Computed values

1. SbN2Te2 (space group P-1), neutral vacant Sb site, 35-atom cell: HSE06+D3(BJ) near-Fermi-level density of states (DOS, window half-width ≈ 0.4 eV) 0.204 states/eV per atom
2. Ga2CuRh2MnTi2 (space group P-4m2), neutral Mn-on-Ga antisite defect, 32-atom cell, from the pure elements: PBEsol E_form 1.62 eV
3. monoclinic FeAsO4: r2SCAN (remark: not the ground state) net magnetic moment μ 0.83 μ_B/atom
4. CrNbN (space group P4/nmm), (101) surface plane, 11.1 Å film: r²SCAN+rVV10 near-Fermi-level density of states (DOS, window half-width ≈ 0.2 eV) 0.483 states/eV per atom
5. orthorhombic CuGeO3 (space group Pmma), As dopant on a Ge site, 1 in 8: optB86b-vdW+U (remark: not the ground state) total spin moment per cell 7.037 μB, maximum local spin moment 0.697 μB
6. Rh10GeAs4 (space group C2/m), Co dopant on a Rh site (site 4 of 5), 1 in 30: HSE06 substitution energy E_sub 1.73 eV
7. NiRuTi2Ge2 (space group Pmn21), (110) surface plane, 9.7 Å film: PBEsol work function Φ 4.28 eV
8. CrWB (space group Immm), (100) surface plane, 7.6 Å film: HSE06 near-Fermi-level density of states (DOS, window half-width ≈ 0.2 eV) 0.377 states/eV per atom
9. Sn2Hg3Ag4Se9 (space group P1), In dopant on a Hg site (site 1 of 3), 1 in 6: PBEsol lattice parameter a 7.387 Å, b 7.383 Å, cell parameter along the c axis 10.53 Å, mean dopant–neighbour distance over the 4 closest atoms 2.615 Å, relative change in mean atomic volume 0.484 %
10. Mo3WZr2 (space group R-3m): r2SCAN E_form -0.14 eV/atom
11. GaRh2Hf (space group I4/mmm), Ni dopant on a Rh site, 1 in 16: BEEF-vdW near-Fermi-level density of states (DOS, window half-width ≈ 0.4 eV) 0.353 states/eV per atom
12. Cu5P2 (space group Ibam), (110) surface, 10.2 Å film: r²SCAN+D3(BJ)-ATM γ_surf 1.23 J m-2